{"compound": "SiBr adsorbate on the silicon-terminated (111) face of C54-structured TiSi2 already covered by 17.6 additional silicon atoms per square nanometer", "system": "lateral cell area: 1.36 nm²", "method": "rev-vdW-DF2", "remark": "the surface itself rearranges; the layer rearranges into a lower form than its reference; the layer has a lower arrangement that the search missed; the search may have missed a lower arrangement of the layer", "shortest bond from adsorbate Si to surface Si [Å]": 2.35, "Si-Br bond length within the adsorbate [Å]": 2.28}
{"compound": "SiClF adsorbate on the Si termination of hexagonal MoSi2(10-11)", "method": "rev-vdW-DF2", "remark": "some starts fell apart, so it may be short-lived", "shortest bond from adsorbate Si to surface Si [Å]": 2.45, "shortest bond from adsorbate Si to surface Mo [Å]": 2.47, "F-Si bond length within the adsorbate [Å]": 1.62, "Si-Cl bond length within the adsorbate [Å]": 2.08}